Computed values

Formula & Space group & Functional & Remark & E$_{mix}$ (ref. Cs$_{3}$KS$_{2}$ and Cs$_{3}$NaS$_{2}$, both P-4m2) [meV per atom] \\
\hline
NaKCs$_{6}$S$_{4}$ & I-42m, tetragonal & r2SCAN & doubtful: the cell and its end members may not have kept one structure & -2.028 \\